Calculated properties

gaseous GeHI, name: iodogermylene by G0W0@ωB97X-D3(BJ)//ωB97X-D3(BJ) (remark: not checked against measurements) => ionization energy of occupied level 5, counted from the highest, degenerate levels grouped 21.3 eV